Simulation summary

Dy2TeSe2 (Immm, #71) / r2SCAN / lattice thermal conductivity κa at 300 K from r2SCAN BTE calculations: 4.35 W/(m K) / phonon thermal conductivity along b at 300 K from r²SCAN Boltzmann transport calculations: 4.17 W/(m K) / lattice thermal conductivity along the c axis at 300 K (BTE, r2SCAN): 2.42 W/(m K) / κ-weighted median phonon MFP (r2SCAN, BTE, 300 K): 24.4 nm / directionally averaged lattice thermal conductivity κl at 300 K for a monoisotopic composition (Peierls–Boltzmann equation, r2SCAN): 3.69 W/(m K) / 4-phonon to total scattering rate ratio τ_4ph⁻¹/τ_tot⁻¹ for heat-carrying modes at 300 K (r2SCAN): 22.3 %